First-principles data

[vdW-DF3-opt2] 4H-zinc monosulfide, -2.4% uniaxial strain along [11-20]: computed smallest direct gap = 1.911 eV; vs expt.: unstrained ZnS (4H, P63mc): band gap 3.85 eV
[PBEsol+DMFT] trigonal Mo₂Al [P3̄m1, no. 164]: largest lasting moment of a d shell in the paramagnet = 0.085 μB, largest instantaneous moment of a d shell = 1.729 μB, mass enhancement of the quasiparticles = 1.099
[r2SCAN] orthorhombic Sc₂SeS₂ [Fdd2, no. 43] (remark: doubtful): electron effective mass = 0.47 electron masses
[HSE06] cubic TiRhCu₄ [F4̄3m, no. 216]: density of states within about 0.2 eV of the Fermi level = 0.606 states/eV per atom